Q: What does r²SCAN give for the (001) surface of GdCu2Si2 (space group I4/mmm) (ending in half a plane of Gd over Si)?
A: The specific surface energy is 1.94 J m⁻².

Task: estimate the r²SCAN result for the (101) surface of SrAu3Al2 (space group Pnma) (ending in Sr over 2 Au).
Answer: specific surface energy 0.95 J m⁻²

Task: estimate the r²SCAN result for the (10-11) GaZn6Ca2 surface (space group P-3m1) (outermost layer Ca, subsurface Zn).
Answer: specific surface energy 0.96 J m⁻²

Q: What does r²SCAN+rVV10 give for the (11-20) surface of Cd4TeSe3 (space group R3m) (ending in Cd4TeSe3 over Cd4TeSe3)?
A: The specific surface energy is 0.41 J m⁻².